First-principles data

At the DFT (LDA) level, Au<sub>Mo</sub> (11-fold site) in monoclinic Mo<sub>3</sub>Al<sub>8</sub> (space group C2/m, no. 12) (Au doping level: 16.7%) shows a N(E) within ~0.4 eV of E<sub>F</sub> of 0.330 states/eV per atom.